Simulation summary

| Compound | Space group | Case | Functional | Remark | Result |
|---|---|---|---|---|---|
| Cu2ZrF8 | I222 | (011) surface, ending in F over CuF, from the bulk band edges | r2SCAN | - | electron affinity (EA) 6.10 eV |
| Nb2ScO6 | P21/c | (0 0 1) facet, terminated by O over Nb | r2SCAN | - | perpendicular relaxation of the outermost oxygen atoms away from the slab's central plane 0.10 Å |
| AgTe3 | Im-3m | (110) surface, ending in half a plane of Te over AgTe | r2SCAN+rVV10 | - | vacuum work function 4.79 eV |
| InS | Pnnm | Se substituting for S | r2SCAN with HSE06 band edges | - | (2+/0) defect level above the top of the valence band 0.03 eV; (2+/0) defect level below the bottom of the conduction band 2.17 eV |
| CdAg2O4 | I41/a | Co substituting for Cd | r2SCAN with HSE06 band edges | further charges may be stable | zero-phonon line (ZPL) for hole capture at q = 0 1.34 eV; reorganisation energy λ for hole capture by a centre of charge 0 0.20 eV; ⟨ħω⟩ (h⁺ capture, initial q = 0) 37 meV; lower limit on the Huang–Rhys factor for hole capture by a center of charge 0 5.6; classical activation barrier to radiationless hole capture at a centre of charge 0 1.56 eV; luminescence band maximum for radiative capture of a hole by the defect with charge 0 1.13 eV |
| CuLa3SiS7 | P63 | Si vacancy, in the growth limit that most favours this defect | r2SCAN with HSE06 band edges | further charges may be stable | defect formation energy at the valence band maximum (q = -4) 8.60 eV |
| Ir5VSc2B2 | P4/mbm | (1 1 0) facet, terminated by 2 V over ScIr2 | r2SCAN | - | vacuum work function 3.91 eV |
| NbSr2Li3N4 | Pnnm | (0 1 0) facet, terminated by a half-occupied layer of N over a half-occupied layer of Sr, a half-occupied layer of N and Li2Nb | r2SCAN | - | calculated forbidden gap width at the crystal surface 0.93 eV |